Computed values

1. amorphous InGaZnO4 of low density (4.75 g/cm³), Ga atom (bonded to 4 O; 3.81 Å from the defect) at interstitial H (charge -1; as H on metal; nearest metals Ga at 1.6 Å, Ga at 3.3 Å, Zn at 3.5 Å, Zn at 3.5 Å and Ga at 3.6 Å): r2SCAN meta-GGA (remark: not checked against measurements; a learned potential made the glass; usually not the lowest form at this charge; includes a lasting rearrangement of the glass; without the cell's charged background, about 0.2 eV higher per unit of positive charge; with the core hole its sign may differ) initial-state Ga 1s binding-energy shift (relative to its element's mean in the defect-free film) -0.55 eV, initial-state Ga 1s binding-energy shift (relative to the same atom without the defect) -0.21 eV
2. Ga2O3 with an amorphous structure, Ga atom (bonded to 5 O; 2.57 Å from the defect) at interstitial H (charge +1; as a hydroxyl; nearest metals Ga at 2.2 Å, Ga at 2.3 Å, Ga at 2.6 Å, Ga at 2.9 Å and Ga at 2.9 Å): r2SCAN meta-GGA (remark: not checked against measurements; a learned potential made the glass; includes a lasting rearrangement of the glass; without the cell's charged background, about 0.2 eV higher per unit of positive charge; with the core hole its sign may differ) initial-state Ga 1s binding-energy shift (relative to its element's mean in the defect-free film) 0.21 eV, initial-state Ga 1s binding-energy shift (relative to the same atom without the defect) -0.01 eV
3. amorphous phase of In-Ga-Zn-O with 1:2:1 cation stoichiometry, Ga atom (bonded to 5 O; 2.72 Å from the defect) at an O vacancy holding two H (charge +2; as one H on metal and a hydroxyl; the missing O was bonded to 1 In, 2 Ga and 1 Zn; nearest metals Zn at 1.8 Å, In at 2.0 Å, Ga at 2.4 Å, Ga at 2.8 Å and Ga at 3.2 Å): r2SCAN meta-GGA (remark: not checked against measurements; a learned potential made the glass; includes a lasting rearrangement of the glass; without the cell's charged background, about 0.2 eV higher per unit of positive charge; with the core hole its sign may differ) initial-state Ga 1s binding-energy shift (relative to its element's mean in the defect-free film) 0.40 eV, initial-state Ga 1s binding-energy shift (relative to the same atom without the defect) 0.09 eV
4. amorphous phase of In-Ga-Zn-O with 4:2:3 cation stoichiometry, Ga atom (bonded to 5 O; 3.59 Å from the defect) at an O vacancy (charge +2; the missing O was bonded to 1 In, 1 Ga and 1 Zn; nearest metals Zn at 2.0 Å, Ga at 2.5 Å, In at 2.5 Å, Zn at 3.2 Å and Ga at 3.6 Å): r2SCAN meta-GGA (remark: not checked against measurements; a learned potential made the glass; without the cell's charged background, about 0.2 eV higher per unit of positive charge; with the core hole its sign may differ) initial-state Ga 1s binding-energy shift (relative to its element's mean in the defect-free film) 0.58 eV, initial-state Ga 1s binding-energy shift (relative to the same atom without the defect) 0.32 eV
5. amorphous phase of In-Ga-Zn-O with 1:3:2 cation stoichiometry, Ga atom (bonded to 4 O; 1.94 Å from the defect) at an O vacancy (charge 0; the missing O was bonded to 3 Ga; nearest metals Ga at 1.4 Å, Ga at 1.7 Å, Ga at 1.9 Å, Zn at 3.5 Å and Zn at 3.5 Å): r2SCAN meta-GGA (remark: not checked against measurements; a learned potential made the glass; with the core hole its sign may differ) initial-state Ga 1s binding-energy shift (relative to its element's mean in the defect-free film) 0.22 eV, initial-state Ga 1s binding-energy shift (relative to the same atom without the defect) 0.08 eV
6. amorphous In-Ga-Zn oxide (In:Ga:Zn = 3:1:1), Ga atom (with a share of the trapped electrons; neighbours O at 1.85, 1.85, 1.89 and 1.91 Å; nearest metal In at 2.95 Å; 2.2 Å from the defect) at an O vacancy (charge 0; the missing O was bonded to 3 In and 1 Ga; nearest metals In at 2.1 Å, In at 2.1 Å, Ga at 2.2 Å, In at 2.4 Å and In at 2.6 Å): r2SCAN meta-GGA (remark: not checked against measurements; a learned potential made the glass; it may ionize in a larger cell; with the core hole its sign may differ) initial-state Ga 1s binding-energy shift (relative to its element's mean in the defect-free film) 0.69 eV, initial-state Ga 1s binding-energy shift (relative to the same atom without the defect) 0.60 eV
7. non-crystalline Ga-Zn oxide of metal composition Ga:Zn = 2:1, Ga atom (with a share of the trapped electrons; neighbours O at 1.84, 1.89 and 2.01 Å; nearest metal Ga at 2.42 Å; 2.49 Å from the defect) at an O vacancy holding one H (charge -1; as H on metal; the missing O was bonded to 3 Ga; nearest metals Ga at 1.8 Å, Ga at 2.4 Å, Ga at 2.5 Å, Ga at 2.6 Å and Zn at 3.0 Å): r2SCAN meta-GGA (remark: not checked against measurements; a learned potential made the glass; metals trap two of the electrons, and in HSE06 such forms are almost never as stable as charge +1; without the cell's charged background, about 0.2 eV higher per unit of positive charge; with the core hole its sign may differ) initial-state Ga 1s binding-energy shift (relative to its element's mean in the defect-free film) -0.11 eV, initial-state Ga 1s binding-energy shift (relative to the same atom without the defect) -0.10 eV
8. amorphous In-Ga oxide (In:Ga = 1:1), Ga atom (bonded to 5 O; 3.39 Å from the defect) at interstitial H (charge -1; as H on metal; nearest metals Ga at 1.7 Å, Ga at 2.2 Å, In at 2.3 Å, In at 2.9 Å and Ga at 3.1 Å): r2SCAN meta-GGA (remark: not checked against measurements; a learned potential made the glass; usually not the lowest form at this charge; includes a lasting rearrangement of the glass; without the cell's charged background, about 0.2 eV higher per unit of positive charge; with the core hole its sign may differ) initial-state Ga 1s binding-energy shift (relative to its element's mean in the defect-free film) -0.34 eV, initial-state Ga 1s binding-energy shift (relative to the same atom without the defect) -0.16 eV